According to PBE+D3(BJ), S5SeSn3 (#8) (applied [100]–[010] shear of +0.75%) has a strain energy of 0.078 meV/atom and a τ_shear of 0.150 GPa.